First-principles data

Q: What does SCAN+rVV10 give for a Fe-for-Si substitution in wurtz-stannite Cu2HgSe4Si (sublattice concentration 1/4)?
A: The total spin magnetic moment of the cell is 4 Bohr magnetons and the maximum site-projected spin moment is 3.491 Bohr magnetons.

Task: estimate the r²SCAN result for a neutral Ga vacancy in orthorhombic Ga2N4SnZn (Pmm2) (simulation box of 32 atoms).
Answer: total spin magnetic moment of the cell 2.909 Bohr magnetons and maximum site-projected spin moment 0.715 Bohr magnetons

Task: estimate the r²SCAN result for a P-for-O substitution (next to 2 Ni) in cubic Ni2O7Y2 (Fd-3m) (sublattice concentration 1/28).
Answer: total spin magnetic moment of the cell 5 Bohr magnetons and maximum site-projected spin moment 0.890 Bohr magnetons

Q: What does GGA-PBEsol give for a neutral Cl vacancy (4-fold site) in rhombohedral Cl6KNa2Sb (R3) (simulation box of 30 atoms)?
A: The total spin magnetic moment of the cell is 1 Bohr magnetons and the maximum site-projected spin moment is 0.368 Bohr magnetons.

Task: estimate the AM05 result for neutral Li on the Ca site in rhombohedral CaCl3Li (R3c) (simulation box of 40 atoms) (remark: doubtful: the moment doesn't fit the electron count, so bands are partly filled on this k-mesh).
Answer: total spin magnetic moment of the cell 0.739 Bohr magnetons and maximum site-projected spin moment 0.067 Bohr magnetons

Task: estimate the TASK result for Ag substituting for Hf in cotunnite HfO2 (Pnma) (12.5% Ag).
Answer: total spin magnetic moment of the cell 0.992 Bohr magnetons and maximum site-projected spin moment 0.249 Bohr magnetons

Task: estimate the rVV10 result for a Cl-for-O substitution (2-fold site) in orthorhombic H4O4P2Zn (Pmma) (sublattice concentration 1/16).
Answer: total spin magnetic moment of the cell 1 Bohr magnetons and maximum site-projected spin moment 0.127 Bohr magnetons

Q: What does r2SCAN+rVV10 give for a neutral Ba vacancy (next to 3 O and 3 S) in trigonal Ba3OS2 (P-3m1) (simulation box of 24 atoms)?
A: The total spin magnetic moment of the cell is 2 Bohr magnetons and the maximum site-projected spin moment is 0.185 Bohr magnetons.

Task: estimate the r2SCAN+rVV10 result for a Cr-for-vanadium substitution in monoclinic O7P2V (P2_1) (sublattice concentration 1/4).
Answer: total spin magnetic moment of the cell 5 Bohr magnetons and maximum site-projected spin moment 2.468 Bohr magnetons

Task: estimate the GGA-PBEsol result for neutral At on the P site in rhombohedral AtPSr2 (R-3m) (simulation box of 28 atoms).
Answer: total spin magnetic moment of the cell 0.002 Bohr magnetons and maximum site-projected spin moment 0.000 Bohr magnetons

Task: estimate the r2SCAN+D3(BJ) result for a vanadium-for-Pt substitution in rhombohedral PtSSe (R-3m) (sublattice concentration 1/8) (remark: doubtful: the moment doesn't fit the electron count, so bands are partly filled on this k-mesh).
Answer: total spin magnetic moment of the cell 1.5 Bohr magnetons and maximum site-projected spin moment 1.570 Bohr magnetons

Task: estimate the GGA-PBEsol result for a K-for-Sr substitution (site 2 of 2) in rhombohedral Bi2S4Sr3Te2 (R-3m) (sublattice concentration 1/9) (remark: doubtful: the moment doesn't fit the electron count, so bands are partly filled on this k-mesh).
Answer: total spin magnetic moment of the cell 0.503 Bohr magnetons and maximum site-projected spin moment 0.148 Bohr magnetons

Q: What does GGA-PBEsol give for a neutral Na vacancy (next to 2 F and 5 O) in triclinic F3Na2O4SV (P-1) (simulation box of 44 atoms)?
A: The total spin magnetic moment of the cell is 7 Bohr magnetons and the maximum site-projected spin moment is 1.471 Bohr magnetons.

Task: estimate the optPBE-vdW result for an Al-for-Hg substitution in monoclinic Ag2HgSe2SiTe2 (C2) (sublattice concentration 1/4) (remark: doubtful).
Answer: total spin magnetic moment of the cell 0.337 Bohr magnetons and maximum site-projected spin moment 0.027 Bohr magnetons

Q: What does r²SCAN give for a P-for-O substitution (next to 2 Ca, 1 La and 1 Nb) in rhombohedral Ca2LaNbO6 (R3) (sublattice concentration 1/18)?
A: The total spin magnetic moment of the cell is 1 Bohr magnetons and the maximum site-projected spin moment is 0.550 Bohr magnetons.

Task: estimate the PBEsol+SOC result for a Ce-for-Sr substitution in B1 OSr (sublattice concentration 1/16) (remark: doubtful: the moment doesn't fit the electron count, so bands are partly filled on this k-mesh).
Answer: total spin magnetic moment of the cell 1.724 Bohr magnetons, maximum site-projected spin moment 0.887 Bohr magnetons and maximum magnitude of the site-projected orbital moment 0.535 Bohr magnetons

Q: What does vdW-DF2 give for a Cl-for-O substitution (site 4 of 4) in monoclinic Cu2O10P2U (C2/m) (sublattice concentration 1/20) (remark: doubtful)?
A: The total spin magnetic moment of the cell is 0.046 Bohr magnetons and the maximum site-projected spin moment is 0.542 Bohr magnetons.

Q: What does MGGAC give for a neutral As vacancy (site 6 of 8) in rhombohedral ordered Ga0.25Al0.75As (R3m) (simulation box of 48 atoms) (remark: doubtful)?
A: The total spin magnetic moment of the cell is 1.007 Bohr magnetons and the maximum site-projected spin moment is 0.098 Bohr magnetons.

Q: What does GGA-PBEsol give for a neutral N vacancy in monoclinic NNbO3Zr (P2_1) (simulation box of 24 atoms)?
A: The total spin magnetic moment of the cell is 0.999 Bohr magnetons and the maximum site-projected spin moment is 0.213 Bohr magnetons.

Task: estimate the HSE12s result for a vanadium-for-Nb substitution (site 1 of 2) in hexagonal NbSe2 (P6_3/mmc) (sublattice concentration 1/12).
Answer: total spin magnetic moment of the cell 3.12 Bohr magnetons and maximum site-projected spin moment 2.286 Bohr magnetons

Q: What does TM give for Cd substituting for Fe in CaFeSbO5 (C2/c) (1 in 4)?
A: The total spin magnetic moment of the cell is 2 Bohr magnetons and the maximum site-projected spin moment is 0.869 Bohr magnetons.

Task: estimate the GGA-PBEsol result for S substituting for I (site 1 of 2) in CuFeBr2I2 (P1) (1 in 8).
Answer: total spin magnetic moment of the cell 1 Bohr magnetons and maximum site-projected spin moment 3.467 Bohr magnetons

Q: What does GGA-PBEsol give for a C-for-O substitution in LiNbO3-type O3SnZn (R3c) (sublattice concentration 1/24)?
A: The total spin magnetic moment of the cell is 2 Bohr magnetons and the maximum site-projected spin moment is 0.945 Bohr magnetons.

Q: What does rVV10 give for a Sb-for-Se substitution (site 1 of 9) in trigonal ordered Hf0.6Zr0.4S0.2Se1.8 (P3m1) (sublattice concentration 1/36) (remark: doubtful: the moment doesn't fit the electron count, so bands are partly filled on this k-mesh)?
A: The total spin magnetic moment of the cell is 0.555 Bohr magnetons and the maximum site-projected spin moment is 0.162 Bohr magnetons.

Q: What does r2SCAN+rVV10 give for a Ga-for-Ge substitution in trigonal Ba3Ge2NiO8 (P-3m1) (sublattice concentration 1/4)?
A: The total spin magnetic moment of the cell is 5 Bohr magnetons and the maximum site-projected spin moment is 1.997 Bohr magnetons.

Q: What does r2SCAN+rVV10 give for an Ag-for-Ti substitution in ecandrewsite (O3TiZn) (sublattice concentration 1/8)?
A: The total spin magnetic moment of the cell is 1 Bohr magnetons and the maximum site-projected spin moment is 0.375 Bohr magnetons.

Task: estimate the r2SCAN+rVV10 result for S substituting for Br (2-fold site) in Rb2NaScBr6 (I4/m) (1 in 30).
Answer: total spin magnetic moment of the cell 1 Bohr magnetons and maximum site-projected spin moment 0.613 Bohr magnetons

Task: estimate the r2SCAN+D3(BJ) result for an Ir-for-Hf substitution in monoclinic HfS3 (P2_1/m) (12.5% Ir-doped).
Answer: total spin magnetic moment of the cell 1 Bohr magnetons and maximum site-projected spin moment 0.296 Bohr magnetons

Task: estimate the HSE06+D3(BJ) result for an In-for-Cd substitution in rhombohedral ordered Mg0.5Cd0.5I2 (R-3m) (sublattice concentration 1/4) (remark: doubtful: the k-mesh, or the interpolation on it, may be too coarse).
Answer: total spin magnetic moment of the cell 0.500 Bohr magnetons and maximum site-projected spin moment 0.185 Bohr magnetons

Q: What does vdW-DF2 give for O substituting for N (site 1 of 3) in BaSr2MoN4 (Pmn21) (1 in 16)?
A: The total spin magnetic moment of the cell is 0.954 Bohr magnetons and the maximum site-projected spin moment is 0.363 Bohr magnetons.

Q: What does LDA give for Ir substituting for I in KIO2F2 (Pca21) (1 in 4) (remark: doubtful: the moment doesn't fit the electron count, so bands are partly filled on this k-mesh)?
A: The total spin magnetic moment of the cell is 0.635 Bohr magnetons and the maximum site-projected spin moment is 0.302 Bohr magnetons.

Q: What does r2SCAN+D3(BJ) give for a neutral S vacancy (next to 3 Ti) in monoclinic ordered Hf0.5Ti0.5S2 (P2_1/m) (simulation box of 36 atoms) (remark: doubtful)?
A: The total spin magnetic moment of the cell is 1.983 Bohr magnetons.